Computed values

formula & case & functional & valence band maximum below the vacuum level [eV] \\
\hline
rock-salt RbF & (0 0 1) surface, 11.5 Å thick layer & AM05 & 5.34 \\